Simulation summary

At the r2SCAN+U level, lithium vanadyl arsenate (space group No. 62) shows a largest atomic moment of 0.72 μB, a magnetisation of 0.00 T and a lead of parallel spins over the best other order of -2 meV per magnetic atom. According to r2SCAN meta-GGA, CmPt (space group No. 221) (remark: the magnetic order is undecided) has a largest atomic moment of 6.86 μB, a magnetisation of 0.00 T, a size of the spin polarisation at Fermi level of 0.0 % and a lead of parallel spins over the best other order of -3 meV per magnetic atom. Measurements on Cr1 O3 Pb1 (perovskite, Pm-3m) find an ordered moment of 1.9 μB (for Cr, neutron diffraction). At the r2SCAN meta-GGA level, Cr1 O3 Pb1 (space group No. 227) shows a largest atomic moment of 1.68 μB, a magnetisation of 0.30 T, a size of the spin polarisation at Fermi level of 89 % and a lead of parallel spins over the best other order of 116 meV per magnetic atom. At the r2SCAN meta-GGA level, LiCaCrF6 (space group P-31c) (remark: the magnetic order is undecided) shows a largest atomic moment of 2.40 μB, a magnetisation of 0.32 T and a lead of parallel spins over the best other order of 0.0 meV per magnetic atom. According to r2SCAN+rVV10, potassium vanadium trifluoride (space group No. 140) has a largest atomic moment of 2.23 μB, a magnetisation of 0.00 T and a lead of parallel spins over the best other order of -43 meV per magnetic atom. At the r2SCAN meta-GGA level, Cl11 Cu2 Li4 Na3 (space group No. 2) shows a largest atomic moment of 0.58 μB, a magnetisation of 0.00 T and a lead of parallel spins over the best other order of -6 meV per magnetic atom. At the r2SCAN meta-GGA level, GdPd7B (space group F-43m) (remark: the magnetic order is undecided) shows a largest atomic moment of 7.01 μB, a magnetisation of 0.60 T, a size of the spin polarisation at Fermi level of 1 % and a lead of parallel spins over the best other order of 1 meV per magnetic atom. In the lab, NaMnF4 (P21/c) shows an ordered moment of 3.52 μB (for Mn, neutron diffraction). At the HSE06 hybrid DFT level, NaMnF4 (space group P21/c) shows a largest atomic moment of 3.26 μB, a magnetisation of 0.59 T and a lead of parallel spins over the best other order of 0.0 meV per magnetic atom. At the DFT (PBE) level, Co2 Mn3 Si3 (space group No. 224) shows a largest atomic moment of 2.58 μB, a magnetisation of 0.40 T, a size of the spin polarisation at Fermi level of 100 % and a lead of parallel spins over the best other order of 116 meV per magnetic atom. At the r2SCAN meta-GGA level, Cr7 Cs2 S8 (space group No. 12) shows a largest atomic moment of 3.44 μB, a magnetisation of 0.32 T and a lead of parallel spins over the best other order of -179 meV per magnetic atom. At the r2SCAN meta-GGA level, ScZrCoSi (space group Amm2) shows a largest atomic moment of 1.29 μB, a magnetisation of 0.00 T, a size of the spin polarisation at Fermi level of 0.0 % and a lead of parallel spins over the best other order of -68 meV per magnetic atom. At the r2SCAN meta-GGA level, Ni4 Sn1 Zr1 (space group No. 216) (remark: the magnetic order is undecided) shows a largest atomic moment of 0.21 μB, a magnetisation of 0.09 T, a size of the spin polarisation at Fermi level of 24 % and a lead of parallel spins over the best other order of 3 meV per magnetic atom.